Q: What does one-shot HSE06 on r2SCAN+rVV10 orbitals and geometries give for an unsupported 6-cation-layer HfO₂ (100) slab cleaved from the antipolar Pbca phase (indexed on a 10.0 × 5.2 × 5.0 Å cell, with 4 H2O taken up on each face per 26 Å² cell) (remark: not checked against measurements)?
A: The ΔE vs. bulk m-phase (P21/c) and free H₂O at 0 K is -114.9 meV per cation and the parent-crystal ΔE vs. bulk monoclinic (P21/c) is 56.9 meV per cation.